{"compound": "FePd₃Pt", "space_group": "Cm", "method": "GGA-PBEsol", "formation energy [eV per atom]": -0.08}
{"compound": "BaSrAu2AsP", "space_group": "C2221", "method": "PET-MAD-S 1.6 (machine-learned potential)", "formation energy [eV per atom]": -0.96}
{"compound": "Ta₅Rh₄Pt", "space_group": "P4/mmm", "method": "HSE06 hybrid DFT", "remark": "doubtful: it includes the strain energy of another functional's geometry", "formation energy [eV per atom]": -0.64}
{"compound": "Rh₃Ga₂Al₂", "space_group": "R3̄m", "method": "WC", "remark": "doubtful: it includes the strain energy of another functional's geometry", "formation energy [eV per atom]": -0.78}